DFT results

Formula, System, Functional, Remark, Result
amorphous InGaZnO4, "O atom (neighbours Ga at 1.81 Å (which has 4 O), In at 2.17 Å (5 O), In at 2.21 Å (6 O); 3.6 Å from the defect) at an O vacancy with one H 4.1 Å away (charge 0; as H on metal; the missing O was bonded to 2 In, 1 Ga and 1 Zn; the metals nearest to the vacant site are In at 1.9 Å, In at 2.1 Å, Zn at 2.2 Å, Ga at 3.3 Å and Ga at 3.4 Å)", LAK on r2SCAN geometries, a learned potential made the glass; it may ionize in a larger cell; this form is never the stable one in HSE06, atomic s spin population ρs in the PAW sphere 0.007 electrons; p-projected spin density integrated over the atomic PAW sphere 0.058 electrons
protolytic elimination of CH4 from In(CH3)(OH)2 + H2O to form In(OH)3 in the gas phase, -, transition-state theory with Eckart tunneling on PBE0-D3(BJ)//ωB97X-D3(BJ), the same calculation in ωB97M-V missed its lab check on rates, log₁₀ of the second-order rate constant (cm³ molecule⁻¹ s⁻¹) in the infinite-pressure limit at 100 °C -23.3; log₁₀ of the second-order rate constant (cm³ molecule⁻¹ s⁻¹) in the infinite-pressure limit at 200 °C -21.3; log₁₀ of the second-order rate constant (cm³ molecule⁻¹ s⁻¹) in the infinite-pressure limit at 300 °C -19.9; log₁₀ of the second-order rate constant (cm³ molecule⁻¹ s⁻¹) in the infinite-pressure limit at 400 °C -18.9
phosphosilicate glass (PSG) with P:Si = 1:8 (Si32P4O74 model), "reaction Si-O + H2S → Si-SH + H-O of one molecule with one Si-O bond, one 1.63-Å bond, selected as giving a low product energy, whose attacked Si carries 4 O and whose leaving O carries 2 Si set at 137° to the bond, before the molecule is present", r2SCAN+rVV10, the glass is a bond-switching model, partial charge of the attacked silicon from Bader analysis 3.26 e; AIM charge on the departing oxygen atom -1.63 e
amorphous Ga2O3, "O atom (bonded to 3 Ga; to 2 Ga without the defect; 3.78 Å from the defect) at an O vacancy (charge +2; the missing O was bonded to 3 Ga; nearest metals Ga at 2.3 Å, Ga at 2.3 Å, Ga at 2.5 Å, Ga at 3.1 Å and Ga at 3.1 Å)", LAK on r2SCAN geometries, such values missed their lab check; a learned potential made the glass, C_Q(¹⁷O) 4.90 MHz
a free-standing (001) film of 6 cation layers cut from monoclinic (P21/c) Hf0.5Zr0.5O2, "Hf and Zr in alternate planes, 2×1 cell, bare, doped with 2 Ga for Hf and 1 O vacancy per 53 Å² cell, dopants in the middle layers", one-shot HSE06 on r2SCAN+rVV10 orbitals and geometries, not checked against measurements; the doped film is only metastable, "ΔE_sol per Ga, β-Ga2O3 → m-HfO2 0.855 eV per Ga"
m-HfO2, "niobium–fluorine complex (Nb(Hf)–F(O)), charge 0, spin 1, on the O site with 3 Hf at a mean 2.08 Å, about C1 symmetry, nucleus: Hf with 7 O at 2.02 to 2.26 Å, 3.92 Å from the atom with the most spin", r2SCAN on HSE06 geometries, hardly checked against measurements for such a metal; the isotropic part lacks core polarization, isotropic component of the ¹⁷⁷Hf hyperfine tensor 3.33 MHz; axial part (A∥ − A_iso)/2 of the ¹⁷⁷Hf hyperfine tensor -0.24 MHz
non-crystalline In-Zn oxide of metal composition In:Zn = 1:2, "In atom (with a share of the trapped electrons; neighbours O at 2.17, 2.20, 2.26 and 2.29 Å; nearest metal Zn at 2.76 Å; 2.33 Å from the defect) at an O vacancy holding one H (charge -1; as H on metal; the missing O was bonded to 2 In and 2 Zn; nearest metals Zn at 1.9 Å, In at 2.1 Å, In at 2.3 Å, Zn at 2.7 Å and Zn at 3.2 Å)", r2SCAN, "such values missed their lab check, which had only other elements; a learned potential made the glass; it may ionize in a larger cell; metals trap two of the electrons, and in HSE06 such forms are almost never as stable as charge +1", indium-115 quadrupolar coupling C_Q 288 MHz; electric-field-gradient (EFG) asymmetry η 0.69
splitting of surface-bound CH3CH2OH into surface-bound CH2CH2OH and H on the rhodium (111) surface already carrying 1.9 cyclopentadienyl ligands per square nanometer, A = 1.57 nm², rev-vdW-DF2, this method missed its lab check on clean surfaces' barriers, "barrier height from the adsorbed reactant to the transition state 0.72 eV; reverse barrier height, Eb,rev, from products at infinite separation on the surface 0.72 eV"